DFT results

With r2SCAN with semicore states, we obtain for an O atom (bonded to 2 In, 1 Ga and 1 Zn at 1.84 to 2.34 Å) in amorphous InGaZnO4 cooled from the melt at 3 K/ps (defect-free, melt-quenched sample 4) (remark: such values missed their lab check; a learned potential made the glass; the sign means little, as η is near 1) a quadrupole coupling C_Q of ¹⁷O of -2.28 MHz.